Compound & Symmetry & Case & Theory & Mean outward displacement of first-shell atoms from the defect site [Å] & Largest displacement of a host atom [Å] \\
\hline
AgGaO$_2$ & P3m1 & neutral vacancy on the Ag sublattice, calculated in a cell of 36 atoms & LDA & -0.054 & 0.130 \\